formula & system & functional & remark & result \\
\hline
amorphous SiO2 surface with an OH density of 4.1 nm⁻² & full inhibitor layer of phenol (bound by phenol + OH* → C6H5O* + H2O), surface cell area 1.45 nm², 4.1 molecules nm⁻² & HSE06-D3(BJ)//r2SCAN+rVV10 & r2SCAN+rVV10 missed its lab check on layers' densities and losses; one patch of a glass that a learned potential made; the slab has a lower form; this layer may not form & average energy change of the reaction per molecule -0.17 eV; re-adsorption reaction energy of the least strongly bound molecule 0.23 eV \\
H2S adsorbed at the bare (010) face of α-MoO3 & intact molecule, surface coverage 0.77 nm^-2 & RPBE-D3//r2SCAN+rVV10 & not checked against measurements & Ead (negative values indicate attraction to the surface) -0.19 eV \\